DFT results

β-Si3N4(0001) with 6.0 NH2 and 6.0 NH per nm², N atom (in Cl2H2HfN; bonded to 2 H and Hf; accepting an H bond from N) of the adsorbed product of the step N-HfCl3* + NH3 → N-HfCl2(NH2)* + HCl (earlier: HfCl4 binds at N-H and loses Cl as HCl), coverage 0.67 per nm²; PBEsol ΔSCF on r2SCAN+rVV10 geometries (remark: its lab check passed, but had no case like this; the product may have lower forms); core-level N 1s binding energy (from the vacuum level of the adsorbate-free surface, calibrated to one measured line) 401.23 eV; core-level N 1s binding-energy shift (relative to the substrate's own line) 0.68 eV
the bcc W(110) / 2 atomic planes of hcp Ti(0001) / bcc W(110) junction, listed from the bottom up, matched at 15:14:15 surface cells, strained by up to 1.3%, close-packed rows parallel; LDA + Landauer transport (remark: the same calculation in r2SCAN missed its lab check on sharp joins of pure metals; an idealized interface; a layer is distorted or partly rebuilt; its magnetic state is unsure); specific resistance 1.78 fΩ m²; mean electron reflection probability 62.4 %; Landauer conductance per area 0.3503 ×10¹⁵ S/m²
amorphous InGaZnO_x (In/Ga/Zn molar ratio 4/2/3), Zn atom (bonded to 5 O; 3.88 Å from the defect) at an O vacancy (charge +2; the missing O was bonded to 1 In, 1 Ga and 2 Zn; nearest metals Zn at 2.3 Å, Zn at 2.3 Å, Ga at 2.9 Å, Ga at 3.2 Å and In at 3.7 Å); HSE06 on r2SCAN geometries (remark: such values missed their lab check; a learned potential made the glass; includes a lasting rearrangement of the glass); quadrupole coupling C_Q of ⁶⁷Zn 7.3 MHz
atomic F adsorbed on Ru(0001), with a quarter layer of O in hcp hollows (2×2), at an adsorbate coverage of 0.99 per square nanometre; RPBE (remark: not checked against measurements); adsorption energy (negative if bound) -3.73 eV; adsorption energy (against half a free F2 molecule) -2.75 eV
AlAs (F-43m), Frank partial of vacancy type, Burgers vector 1/3⟨111⟩, line along ⟨110⟩, fault plane (111), lowest core structure found, dipole array with cores 17 Å apart; DFT-r2SCAN (remark: the same calculation in HSE06 missed its lab check); highest filled level above the bulk valence band (over both cores, with a bulk gap of 1.81 eV) 0.56 eV; lowest empty level above the bulk valence band (over both cores, with a bulk gap of 1.81 eV) 1.47 eV
InGaZnO4 (amorphous, low density, 4.75 g/cm³), O atom (neighbours Ga at 1.92 Å (which has 4 O), In at 2.04 Å (5 O), In at 2.08 Å (4 O); 2.49 Å from the defect) at an O vacancy holding one H (charge -1; as H on metal; the missing O was bonded to 1 In, 1 Ga and 2 Zn; nearest metals Zn at 1.7 Å, Ga at 2.0 Å, Zn at 2.3 Å, In at 2.5 Å and Zn at 3.2 Å); DFT-r2SCAN (remark: not checked against measurements; a learned potential made the glass; it may ionize in a larger cell; metals trap two of the electrons, and in HSE06 such forms are almost never as stable as charge +1; without the cell's charged background, about 0.2 eV higher per unit of positive charge; with the core hole its sign may differ); initial-state O 1s binding-energy shift (relative to its element's mean in the defect-free film) -0.21 eV; initial-state O 1s binding-energy shift (relative to the same atom without the defect) -0.78 eV
the gas-phase ligand exchange MoO2I2 + AlH(CH3)2 → MoH(O)2I + Al(CH3)2I; ωB97X-D3(BJ); Mo-I distance (reacting bond in the first reactant) 2.57 Å; Mo-I Mayer bond order (reacting bond in the first reactant) 1.12; Hirshfeld charge on the Mo in the first reactant 0.75 e; Al-H distance (reacting bond in the second reactant) 1.59 Å; Al-H Mayer bond order (reacting bond in the second reactant) 0.94; Hirshfeld charge on the Al in the second reactant 0.55 e
bare Mo(110), S atom (bonded to 4 Mo of the surface) of reacted H2S (split into S (on Mo) and 2 × H (on Mo)), coverage 0.89 per nm²; r2SCAN+rVV10 (remark: other products may be lower); shortest bond length S-Mo (to the surface) 2.39 Å; longest bond length S-Mo (to the surface) 2.75 Å; height above the adsorbate-free surface's top heavy atom 1.7 Å